Computed values

trigonal Zr3TiC2Sn2 (space group P3m1) / HSE06 / E_form: -0.89 eV/atom
rhombohedral NpNi2 (space group R-3m) / r²SCAN / E_form: -0.29 eV/atom
orthorhombic Ti2WMoS8 (space group Pmm2) / r2SCAN+rVV10 / E_form: -1.20 eV/atom
tetragonal YLuBi2 (space group P4/mmm) / LDA / E_form: -0.89 eV/atom
hexagonal Ti3TaAl2N2 (space group P-6m2) / optB88-vdW (remark: doubtful: it includes the strain energy of another functional's geometry) / E_form: -1.26 eV/atom
hexagonal ZrIrPb (space group P-62m) / r2SCAN+SOC / E_form: -0.47 eV/atom
tetragonal LiAgIn2Se4 (space group I-4) / HSE06 / E_form: -0.78 eV/atom
tetragonal SiO2 (space group I41/amd), initial structure: I41/amd / r²SCAN / E_form: -2.99 eV/atom [lab value: SiO2 (alpha, P3121): formation enthalpy -910.94 kJ/mol, or -3.1471 eV/atom (298 K)]
orthorhombic Ti3Pt3GeSi2 (space group Imm2) / RPA@r2SCAN / E_form: -0.90 eV/atom
tetragonal Zn2SnTe4 (space group I-42m) / PBEsol / E_form: -0.25 eV/atom
HfSi3O8 (space group C2/m) / PBEsol / E_form: -2.88 eV/atom
tetragonal YMnNiP2 (space group I-4m2) / PBEsol / E_form: -1.05 eV/atom
tetragonal K2BaPtO4 (space group I-4m2) / OFR2 (remark: doubtful: a missing or small moment may come from starting with too little spin, or none) / E_form: -1.52 eV/atom
rhombohedral Cd2In3MnS8 (space group R-3m) / LDA (remark: doubtful) / E_form: -0.65 eV/atom
MoNbCN (space group C2/m) / r²SCAN / E_form: -0.56 eV/atom
orthorhombic Al3BAs3Sb (space group Amm2) / MACE-MPA-0 (machine-learned potential) / E_form: -0.18 eV/atom
rhombohedral MgLa2TaO6 (space group R-3) / mBEEF (remark: doubtful: it includes the strain energy of another functional's geometry) / E_form: -3.32 eV/atom
In3AlAs2Sb2 (space group P3m1) / HSE06 (remark: doubtful: it includes the strain energy of another functional's geometry) / E_form: -0.28 eV/atom
monoclinic PbCd3S4 (space group Pm) / r²SCAN / E_form: -0.68 eV/atom
rhombohedral WGe4C5 (space group R3m) / PET-OMAD-S (machine-learned potential) / E_form: 0.48 eV/atom
monoclinic Mg2Pd2Ga3 (space group C2/m) / SevenNet-l3i5 (machine-learned potential) / E_form: -0.55 eV/atom
rhombohedral MgSn2Bi2 (space group R-3m) / OFR2 / E_form: -0.01 eV/atom
Ti5Ta (space group P-62m) / HSE06 / E_form: 0.06 eV/atom
tetragonal Fe5Ga (space group P4/mmm) / optPBE-vdW / E_form: -0.03 eV/atom
Sr2CdO2I2 (space group C2/m) / LDA / E_form: -2.35 eV/atom
TiNb2Pt4Al (space group R-3m) / MS-PBEl / E_form: -0.73 eV/atom
monoclinic YO2 (space group C2/m) / HSE06 (remark: doubtful: it includes the strain energy of another functional's geometry) / E_form: -3.15 eV/atom
PbSnSe3 (space group Amm2) / PBEsol (remark: doubtful: the cells may differ in a second way, such as a distortion that only some of them made, so their differences needn't come from the stated change) / E_form: -0.25 eV/atom
hexagonal SrPtSb (space group P63/mmc) / SevenNet-0 (machine-learned potential) / E_form: -0.96 eV/atom
tetragonal BeMgO2 (space group I-42d) / BEEF-vdW / E_form: -2.68 eV/atom
tetragonal Y2CuAl (space group P4/mmm) / HSE06 (remark: doubtful: it includes the strain energy of another functional's geometry) / E_form: -0.38 eV/atom
Hf3NbAl12 (space group Im-3m) / HSE06 (remark: doubtful: it includes the strain energy of another functional's geometry) / E_form: -0.38 eV/atom